First-principles data

intermetallic Ag6Cu5Al [Amm2], neutral Cu monovacancy (V_Cu) (next to 4 Ag, 2 Al and 6 Cu), 36 atoms/cell
functional: BEEF-vdW
near-Fermi-level density of states (DOS, window half-width ≈ 0.4 eV): 0.308 states/eV per atom

molybdenum arsenide (Mo2As3) [P-6m2]
functional: DFT (r2SCAN)
near-Fermi-level density of states (DOS, window half-width ≈ 0.4 eV): 0.275 states/eV per atom

intermetallic ZrCuAl(11-20) slab [P-6m2], film thickness 8.4 Å
functional: hybrid DFT (HSE06)
near-Fermi-level density of states (DOS, window half-width ≈ 0.4 eV): 0.640 states/eV per atom

tantalum cadmium sulfide (Ta5CdS12) [P3], far configuration
functional: r2SCAN-L
near-Fermi-level density of states (DOS, window half-width ≈ 0.4 eV): 0.349 states/eV per atom

intermetallic LaPd9In2 [P4/mmm], neutral antisite La on the In sublattice (La_In), 24 atoms/cell
functional: HSE12s
near-Fermi-level density of states (DOS, window half-width ≈ 0.4 eV): 0.212 states/eV per atom

tantalum niobium titanium carbide (Ta3Nb2TiC6) [P-1]
functional: OFR2
near-Fermi-level density of states (DOS, window half-width ≈ 0.4 eV): 0.341 states/eV per atom

intermetallic Sr2Ag5Zn5 [Pmmm], Ba at the Sr position (Ba_Sr) (next to 10 Ag and 8 Zn), substitution level 1/4
functional: DFT (PBEsol)
near-Fermi-level density of states (DOS, window half-width ≈ 0.4 eV): 0.438 states/eV per atom

fluorite-type CoSi2 [Fm-3m], Re at the Si position (Re_Si), substitution level 1/16
functional: DFT (PBEsol)
near-Fermi-level density of states (DOS, window half-width ≈ 0.4 eV): 0.318 states/eV per atom

CdO [Fm-3m], Sr substituting for Cd, 1 in 16
functional: TASK
remark: doubtful: the average over energy may be far from the value at the Fermi level itself, and can even change the other way
near-Fermi-level density of states (DOS, window half-width ≈ 0.4 eV): 0.017 states/eV per atom

Y8GeP3Te4 [R-3m], neutral interstitial Y (Y_i), 32 atoms/cell
functional: DFT-LDA
near-Fermi-level density of states (DOS, window half-width ≈ 0.4 eV): 0.431 states/eV per atom

Cu5SbAs2Se8 [P1], two solute atoms near each other
functional: HISS
near-Fermi-level density of states (DOS, window half-width ≈ 0.4 eV): 0.277 states/eV per atom

platinum gallium germanide (Pt6Ga8Ge) [R-3], Ni at the Pt position (Ni_Pt), substitution level 1/12
functional: HISS
near-Fermi-level density of states (DOS, window half-width ≈ 0.4 eV): 0.181 states/eV per atom

intermetallic Li2Tl [Cmcm]
functional: SOGGA
near-Fermi-level density of states (DOS, window half-width ≈ 0.4 eV): 0.285 states/eV per atom

SrCaMg [P-1]
functional: DFT (PBEsol)
near-Fermi-level density of states (DOS, window half-width ≈ 0.4 eV): 1.126 states/eV per atom

RhPt4Cu7 [P-3m1], Al substituting for Pt (site 2 of 2), 6.25% Al
functional: AM05
near-Fermi-level density of states (DOS, window half-width ≈ 0.4 eV): 0.549 states/eV per atom

nickel nitride (Ni3N) [P6322], Sn at the Ni position (Sn_Ni), substitution level 1/18
functional: DFT (PBEsol)
near-Fermi-level density of states (DOS, window half-width ≈ 0.4 eV): 0.579 states/eV per atom